Simulation summary

[r2SCAN+U+rVV10] Sc3VO6 [R-3]: formation enthalpy = -3.6 eV atom⁻¹